Calculated properties

We ran r2SCAN+rVV10 on BaSrAuP in F-43m and found that its shortest Ba–Au distance is 3.32 Å, its shortest Sr–Au distance is 3.32 Å and its shortest Sr–P distance is 3.32 Å.
When TaTe₃ in Cmcm, no. 63 is calculated with r2SCAN+rVV10 (remark: metallic, and in good metals electrons carry most of the heat), the electronic part of the thermal conductivity (WF law, r2SCAN, 300 K) is 12 W/m·K, the ratio of bulk to shear moduli (K/G) is 1.53, the longitudinal speed of sound is 3.00 km/s, the transverse acoustic velocity is 1.77 km/s, the average sound speed v_avg is 1.96 km/s, the characteristic Debye temperature Θ is 195 K and the lower limit of lattice thermal conductivity is 0.41 W/m·K.
We ran r²SCAN on Al₂Au₄LaMg in R3̄m, no. 166 and found that its unscreened free-electron (Drude) plasma energy is 5.50 eV, its smallest principal value of unscreened ħω_p is 4.12 eV, its energy of the lowest-lying plasmon is 12.55 eV, its plasmonic quality factor −ε1/ε2 at 633 nm is 0.65, its solar absorptance of an opaque sample is 30 % and its visible light transmission (VLT) through a 10 nm film is 28 %.
We ran r2SCAN+rVV10 on C₁₀H₆CoN₆NaO₈ in P1̄, no. 2 and found that its first-order pressure coefficient of the electronic gap is 38.6 meV/GPa, its calculated change in band gap per unit volumetric strain is -0.85 eV, its calculated derivative of the smallest direct gap with respect to ln V is -0.87 eV and its B is 22.1 GPa.